DFT results

O-deficient, Gd-doped monoclinic Hf0.5Zr0.5O2 (P21/c), 6.25% of cation sites holding Gd and 1.56% of O sites empty for charge neutrality, in-plane lattice fixed to the polar phase's (001) plane at +1% biaxial strain, most stable orientation of this phase, one Hf15Zr15Gd2O63 special quasirandom structure by DFT (r2SCAN) (remark: not checked against measurements) -> pseudocubic short-axis length 5.121 Å, length of the middle pseudocubic axis 5.289 Å, long-axis lattice parameter of the pseudocubic cell 5.337 Å
B-doped antipolar orthorhombic Pbca HfO2 with 12.5% B on the cation sites and 3.12% charge-compensating O vacancies on the O sites, fully relaxed Hf28B4O62 supercell, one special quasi-random structure by DFT-LDA (remark: not checked against measurements) -> pseudocubic short-axis length 4.959 Å, length of the middle pseudocubic axis 5.019 Å, long-axis lattice parameter of the pseudocubic cell 5.141 Å
tetragonal (P42/nmc) HfO2, clamped to the polar phase's (011) plane at 0% biaxial strain, in its own lowest orientation by r2SCAN+rVV10 (remark: not checked against measurements) -> pseudocubic short-axis length 5.039 Å, length of the middle pseudocubic axis 5.039 Å, long-axis lattice parameter of the pseudocubic cell 5.231 Å
tetragonal (P42/nmc) HfO2 with Ce on 6.25% of the cation sites, stress-free, one quasi-random Hf30Ce2O64 cell by hybrid DFT (HSE06) (remark: not checked against measurements) -> pseudocubic short-axis length 5.079 Å, length of the middle pseudocubic axis 5.082 Å, long-axis lattice parameter of the pseudocubic cell 5.204 Å